1. bare TiN(100) slab, bis(cyclopentadienyl)dihydridomolybdenum adsorbed, surface cell area 1.16 nm²: RPBE//r2SCAN+rVV10 (remark: not checked against measurements; crowded by its periodic images; the adsorbed molecule has a nearly broken bond) adsorption energy for molecular (undissociated) adsorption, negative if favorable 0.36 eV
2. substrate-free TiO$_2$ film (tetragonal rutile, P42/mnm) with (001) orientation and 10 layers of cations, relaxed in-plane lattice parameters, as-cut surface areas, clean surfaces: r2SCAN+rVV10 (remark: not checked against measurements; these methods wrongly put other TiO2 phases below rutile) ΔE vs. bulk rutile (P42/mnm) 436.7 meV per cation
3. sinoite (disilicon dinitride oxide), (Al$_\text{Si}$–V$_\text{O}$) defect complex, charge 0, spin 1/2, about C1 symmetry, nucleus: Si with 3 N at 1.71 Å, with the most spin: r2SCAN on HSE06 geometries (remark: this charge is never the stable one) spin-up minus spin-down electron count in the atom's Voronoi cell 0.435 electrons
4. MgSiO$_3$ (amorphous), reaction Si-O + H2O → Si-OH + H-O of one molecule with one Si-O bond, one bond selected for low product energy, r = 1.71 Å, CN(attacked Si) = 4 O, CN(leaving O) = 2 Si + 1 Mg, angles to the bond at the leaving atom 112° and 112°: r2SCAN+rVV10 (remark: not checked against measurements; a learned potential made the glass; other bonds change too; the search is unsure in glasses with a metal; counted from a lower form of the glass) ΔE(free molecule + empty glass → pre-reaction complex) -0.52 eV
5. InGaZnO$_4$ quenched into the amorphous state at 3 K ps⁻¹, O atom (bonded to 1 In, 2 Ga and 1 Zn; 2.63 Å from the defect) at interstitial H (charge -1; as a hydroxyl; nearest metals Ga at 2.4 Å, Ga at 2.4 Å, In at 2.6 Å, In at 2.7 Å and In at 2.9 Å): r²SCAN (remark: such values missed their lab check; a learned potential made the glass; metals trap two of the electrons, and in HSE06 such forms are almost never as stable as charge +1) nuclear quadrupole coupling constant C_Q of ¹⁷O -1.18 MHz, asymmetry parameter η of the electric field gradient tensor 0.61
6. YCu$_2$Si$_2$ (I4/mmm), r²SCAN geometry: r2SCAN + spin-orbit coupling specific Sharvin conductance, (001) plane 0.482 ×10¹⁵ S/m², specific Sharvin conductance, (100) plane 0.459 ×10¹⁵ S/m², specific Sharvin conductance, (110) plane 0.433 ×10¹⁵ S/m², specific Sharvin conductance, (101) plane 0.466 ×10¹⁵ S/m², specific Sharvin conductance, (111) plane 0.440 ×10¹⁵ S/m²
7. diamond cubic Si (Fd-3m), Au on Si's site next to B on Si's site, charge 0, spin 1, about C1 symmetry, nucleus: Si with 4 Si at 2.35 to 2.36 Å, 6.81 Å from the atom with the most spin: PBEsol on HSE06 geometries (remark: the ground state is unsure) spin-up minus spin-down electron count in the atom's Voronoi cell 0.030 electrons
8. gas-phase reaction BiH2Me → BiH2 + Me: a collision-limit estimate on ωB97M-V//PBE0-D3(BJ) (remark: not checked against measurements) log10 of an upper bound on the high-pressure rate constant in s⁻¹ at 200 °C -4.9, log10 of an upper bound on the high-pressure rate constant in s⁻¹ at 300 °C -1.0, log10 of an upper bound on the high-pressure rate constant in s⁻¹ at 400 °C 1.7